Formula, Symmetry, Functional, Calculated Eg^dir [eV]
ditellurium pentoxide, P2_1, HSE, 3.42